Calculated properties

## VTiSiGe [Pm], Ga substituting for Ge (Ga_Ge), under -0.8% of biaxial strain in the (010) plane (on the ordered crystal's own axes), 1 in 6
DFT (PBEsol) results
substitution energy: 0.02 eV